Calculated properties

| formula | system | functional | remark | thermochemical threshold at 0 K [eV] |
|---|---|---|---|---|
| gas-phase dissociative ionization e⁻ + MoCl5(SMe2) → MoCl4(SMe2)⁺ + Cl + 2 e⁻ | - | ωB97M-V//ωB97X-D3(BJ) | not checked against measurements | 9.93 |
| the gas-phase dissociative electron attachment e⁻ + ZnEt(NMe2) → Zn(NMe2)⁻ + C2H5 | - | ωB97M-V//ωB97X-D3(BJ) | not checked against measurements | 1.56 |
| the gas-phase ion-pair formation e⁻ + Hf(NH2)2 → Hf(NH2)⁺ + NH2⁻ + e⁻ | - | ωB97M-V//ωB97X-D3(BJ) | not checked against measurements; the spin-orbit correction may lower a closed shell slightly too much; spin-contaminated | 10.00 |
| gas-phase ion-pair process e⁻ + RuO2(OH) → RuO2⁺ + OH⁻ + e⁻ | - | ωB97M-V//ωB97X-D3(BJ) | not checked against measurements | 11.38 |
| the gas-phase dissociative ionization e⁻ + SnH(NH2)2 → SnH(NH2)⁺ + NH2 + 2 e⁻ | - | ωB97M-V//ωB97X-D3(BJ) | not checked against measurements | 10.06 |
| gas-phase dissociative ionization e⁻ + InPhCl2 → InCl2 + Ph⁺ + 2 e⁻ | - | PBE0-D3(BJ)//ωB97X-D3(BJ) | not checked against measurements | 11.22 |
| the gas-phase ion-pair formation e⁻ + SnCl4(PMe3) → SnCl4⁻ + PMe3⁺ + e⁻ | - | r²SCAN-D4//ωB97X-D3(BJ) | not checked against measurements | 5.91 |
| gas-phase dissociative ionization e⁻ + StBu → tBu⁺ + S + 2 e⁻ | parent molecule: tert-butanethiyl radical | PBE0-D3(BJ)//ωB97X-D3(BJ) | not checked against measurements | 9.64 |
| SbOCl + O⁺ + 2e⁻ channel in the electron ionization of gas-phase SbO2Cl | - | r²SCAN-D4//ωB97X-D3(BJ) | not checked against measurements | 16.03 |
| gas-phase dissociative electron attachment e⁻ + MoO2Cl(NMe2) → MoOCl(NMe2)⁻ + O | - | ωB97M-V//ωB97X-D3(BJ) | not checked against measurements | 4.83 |
| gas-phase dissociative electron attachment e⁻ + RuMe4 → RuMe3⁻ + CH3 | - | B2GP-PLYP-D3(BJ)//ωB97X-D3(BJ) | not checked against measurements | 1.81 |
| IrO(OH) + O⁺ + 2e⁻ channel in the electron ionization of gas-phase IrO2(OH) | - | r²SCAN-D4//ωB97X-D3(BJ) | not checked against measurements | 18.68 |